Task: estimate the PBEsol on r2SCAN+rVV10 geometries result for Mg in place of Ga at the 180° domain wall on (10-10) in wurtzite GaN (the zigzag inversion boundary IDB*, charge -1, one defect per 99 Å² of wall, wall moving held flat) (remark: not checked against measurements).
Answer: barrier for the same area of wall without the defect 3.305 eV

Task: estimate the HSE06 on r2SCAN+rVV10 geometries result for Si in place of Al at the 180° domain wall on (10-10) in wurtzite AlN (the zigzag inversion boundary IDB*, at -2% biaxial strain across the polar axis, charge +1, one defect per 92 Å² of wall, wall moving held flat) (remark: not checked against measurements).
Answer: barrier for the same area of wall without the defect 3.769 eV

Q: What does LDA on r2SCAN+rVV10 geometries give for C in place of O at the 180° domain wall on (010) in polar orthorhombic (Pca21) Hf0.5Zr0.5O2 (with the tetragonal pattern reversed and the polar layers in register, which is locally Pbca, cations ordered in planes that alternate along c, charge -2, defect at (0.25, 0.75, 0.25) of the non-polar parent's cell, 3-fold O site, one defect per 53 Å² of wall, wall moving with oxygen crossing the cation plane) (remark: not checked against measurements)?
A: The barrier for the same area of wall without the defect is 0.766 eV.

Task: estimate the PBEsol on r2SCAN+rVV10 geometries result for Al in place of Hf paired with a vacancy of O at the 180° domain wall on (100) in polar orthorhombic (Pca21) Hf0.5Zr0.5O2 (with the tetragonal pattern reversed and the polar layers in register, cations ordered in planes that alternate along c, charge +1, defect at (0, 0, 0) and (0.25, -0.25, -0.25) of the non-polar parent's cell, 3-fold O site, one defect per 51 Å² of wall, wall moving with oxygen crossing the cation plane) (remark: not checked against measurements).
Answer: barrier for the same area of wall without the defect 0.116 eV

Q: What does r2SCAN on r2SCAN+rVV10 geometries give for a vacancy of O at the 180° domain wall on (100) in tetragonal BaTiO3 (with a and b clamped to SrTiO3, charge +2, defect at (0.5, 0, 0.5) of the non-polar parent's cell, one defect per 65 Å² of wall, wall moving held flat) (remark: not checked against measurements)?
A: The barrier for the same area of wall without the defect is 0.312 eV.

Q: What does PBEsol on r2SCAN+rVV10 geometries give for Sn substituting for Al at the 180° domain wall on (101̄0) in wurtzite AlN (zigzag inversion domain boundary (IDB*), charge state q = +1, one defect per 93 Å² of wall, planar wall motion) (remark: not checked against measurements)?
A: The barrier for the same area of wall without the defect is 2.868 eV.

Task: estimate the r2SCAN on r2SCAN+rVV10 geometries result for tetragonal Fe-doped BaTiO₃ with the Fe_Ti–V_O pair sitting at its 180° (100) domain wall (biaxially clamped to SrTiO₃ along a and b, one defect of charge +1 per 65 Å² of wall, on sites (0.5, 0.5, 0.5) and (0.5, 0.5, 0) of the nonpolar prototype cell, wall translated as a flat plane) (remark: not checked against measurements).
Answer: barrier for the same area of wall without the defect 0.312 eV

Task: estimate the PBEsol on r2SCAN+rVV10 geometries result for Mg in place of Al at the 180° domain wall on (21-30) in wurtzite AlN (an IDB* with a kink every 2½ cells, whose step moves those kinks, charge -1, one defect per 82 Å² of wall) (remark: not checked against measurements).
Answer: barrier for the same area of wall without the defect 0.940 eV